{"compound": "silicon", "system": "substitutional In paired with interstitial Fe, charge +1, spin 2, about Cs symmetry, nucleus: Fe with 9 Si at 2.41 to 2.85 Å and 1 In at 2.77 Å, part of the defect and with the most spin", "method": "r2SCAN on HSE06 geometries", "remark": "transition-metal guests' couplings missed their lab check; the orbital term is left out, and may be large", "isotropic ⁵⁷Fe hyperfine coupling a [MHz]": -6.93, "axial ⁵⁷Fe hyperfine coupling b (A∥ = a + 2b) [MHz]": 0.63}
{"compound": "gallium(III) nitride", "system": "Fe replacing Ga, charge 0, spin 5/2, about C3v symmetry, nucleus: Fe with 4 N at 1.96 to 1.97 Å, part of the defect and with the most spin", "method": "DD-PBE0 on HSE06 geometries", "remark": "transition-metal guests' couplings missed their lab check; the orbital term is left out, and may be large", "isotropic ⁵⁷Fe hyperfine coupling a [MHz]": -14.6, "axial ⁵⁷Fe hyperfine coupling b (A∥ = a + 2b) [MHz]": 0.04}